Calculated properties

Within r2SCAN, the (211) surface of YAg in Pm-3m is found to have a surface formation energy of 1.2 J/m^2.

A (101) slab of LaN₂ in I4/mcm was studied in PBE (remark: perhaps lowered by a distortion), where its surface formation energy equals 0.2 J/m^2.

The (0001) surface of CsHf3Bi2Sb3 in P63/mmc (another cut) was studied in r²SCAN+rVV10, where its surface formation energy equals 0.3 J/m^2.

Within PBE, a (001) slab of CsSc₄Ru₂Te in P4/nmm (different surface termination) is found to have a surface formation energy of 0.3 J/m^2.

A (110) slab of cubic inverse perovskite Ca₃GeO was studied in r2SCAN, where its surface formation energy equals 0.8 J/m^2.

A (100) slab of YWN₃ in Cc was studied in r2SCAN, where its surface formation energy equals 1.6 J/m^2.

Within r2SCAN, the (110) surface of Ra2BaTiO5 in P4mm is found to have a surface formation energy of 0.7 J/m^2.

A (11-20) slab of LiAlPH in P3m1 was studied in r²SCAN+rVV10, where its surface formation energy equals 0.9 J/m^2.

Within r²SCAN+rVV10, a (11-1) slab of Rb₂Cd₂O₃ in P2₁/c is found to have a surface formation energy of 0.6 J/m^2.

Within PBE, a (001) slab of BaY₄In₃Sn₂ in P4/mmm (different surface termination) is found to have a surface formation energy of 0.8 J/m^2.

A (20-21) slab of ThIr₅ in P6/mmm was studied in PBE, where its surface formation energy equals 1.9 J/m^2.

Within r2SCAN, a (0001) slab of Hf₄CS in R3m (different surface termination) is found to have a surface formation energy of 1.9 J/m^2.

A (211) slab of Th₃Ni₃Sb₄ in I-43d (nonmagnetic calculation) was studied in r²SCAN+rVV10 (remark: may be polar), where its surface formation energy equals 1.6 J/m^2.

A (210) slab of A15 Mo₃Ge in Pm-3n was studied in r2SCAN, where its surface formation energy equals 2.7 J/m^2.

In experiments on Y2O3 (cubic, Ia-3), the mean surface energy is 1.66 J/m² (surface enthalpy). A (0001) slab of A-type yttrium oxide was studied in r2SCAN, where its surface formation energy equals 0.9 J/m^2.

The (001) surface of CaMgSi in Pnma was studied in r2SCAN, where its surface formation energy equals 0.9 J/m^2.

The (101) surface of Ba2ZnN2 in I4/mmm was studied in r²SCAN+rVV10, where its surface formation energy equals 0.7 J/m^2.

A (311) slab of NaCl-type vanadium monohydride was studied in r²SCAN+rVV10, where its surface formation energy equals 2.1 J/m^2.

Within PBE, a (001) slab of LiMgHf₂Al₂ in P-4m2 (different surface termination) is found to have a surface formation energy of 1.1 J/m^2.

Within r2SCAN, a (001) slab of NbPtAu in P4/nmm is found to have a surface formation energy of 0.8 J/m^2.

Within r2SCAN, a (101) slab of PaON in P4/nmm is found to have a surface formation energy of 1.1 J/m^2.

A (110) slab of Ca₂YMg₄Ge₄ in Immm was studied in r2SCAN, where its surface formation energy equals 0.9 J/m^2.

A (010) slab of Ti₂Ge₃Se in Cmcm was studied in r2SCAN, where its surface formation energy equals 0.3 J/m^2.

Within r2SCAN, a (103) slab of BaPd₂Ge₂ in I4/mmm is found to have a surface formation energy of 0.6 J/m^2.

The (0001) surface of Ba2La4Rh11 in P-3m1 was studied in PBE, where its surface formation energy equals 0.2 J/m^2.

Within PBE, a (111) slab of L21 LaAu₂In is found to have a surface formation energy of 0.8 J/m^2.

A (110) slab of Rb₂PdTe₂ in Immm was studied in r²SCAN+rVV10, where its surface formation energy equals 0.3 J/m^2.

A (10-11) slab of K₃Nb₃O₆(BO₃)₂ in P31m was studied in r²SCAN+rVV10 (remark: may be polar), where its surface formation energy equals 1.3 J/m^2.

Within r²SCAN+rVV10, a (102) slab of HfSnS₃ in Pnma is found to have a surface formation energy of 0.3 J/m^2.

Within r2SCAN, a (110) slab of Ba₂Pd₂Sn in C2/c is found to have a surface formation energy of 0.6 J/m^2.

A (001) slab of ReIr₂ in I4/mmm was studied in PBE, where its surface formation energy equals 2.5 J/m^2.

A (103) slab of Sc₂Hf₂HO in P-4m2 was studied in PBE, where its surface formation energy equals 1.3 J/m^2.